Calculated properties

Within r2SCAN, an O atom (bonded to 2 In and 2 Zn; 2.79 Å from the defect) at interstitial H (charge -1; as H on metal; nearest metals Ga at 1.6 Å, Zn at 2.4 Å, Zn at 2.4 Å, Zn at 2.8 Å and In at 3.0 Å) in amorphous InGaZnO₄ with a low mass density of 5.24 g cm⁻³ (remark: not checked against measurements; a learned potential made the glass; usually not the lowest form at this charge; without the cell's charged background, about 0.2 eV higher per unit of positive charge; with the core hole its sign may differ) is found to have an initial-state contribution to the O 1s binding energy shift from the average over O atoms in the defect-free film of 0.38 eV and an initial-state contribution to the O 1s binding energy shift, referenced to the same atom with no defect present of -0.15 eV.

Within r2SCAN, interstitial H in a stack of orthorhombic Hf0.5Zr0.5O2 between TiN(111) electrodes with 5.6 more O per nm² (2.6 Å inside the electrode from interface 1, 6.3×10¹³ per cm²) (remark: one site in one model) is found to have a closest-neighbor bond length of the H atom, to Ti of 1.74 Å and a Bader charge of the H atom of -0.42 e.

Au(Al) in CuAu-ordered Ga₀.₅Al₀.₅As (P4̄m2, #115) (ordered phase of the alloy) was studied in DD-RSH-CAM, where its nearest-neighbour distance d_NN of Au (neighbour: As), charge -2 equals 2.50 Å and its displacement of Au from the lattice site in charge state -2 equals 0.04 Å.

The etch step *AlF2 + HCl(g) → *AlF2-Cl + H (on 1 O) (HCl splitting its H-Cl bond) on amorphous Al₂O₃ with a surface F coverage of 7.2 nm⁻² (Al site starting with two Al–F bonds (1.65, 1.72 Å) and two Al–O bonds (1.79, 1.82 Å), 1.11 nm² periodic cell) was studied in HSE06-D3(BJ)//r²SCAN+rVV10 (remark: one patch of a glass that a learned potential made; one site of one small amorphous model; the surface is metastable, as it has a lower form), where its theoretical thin-slab bandgap (before the etch step, surface states included) equals 5.53 eV, its E_HOMO (slab, before reaction, vs. vacuum) equals -9.28 eV, its lowest unoccupied level of the slab relative to the vacuum level before reaction equals -3.74 eV, its theoretical thin-slab energy gap at the reaction saddle point, taking surface states into account equals 5.50 eV and its theoretical bandgap of the thin slab with surface states in the adsorbed-product configuration equals 4.88 eV.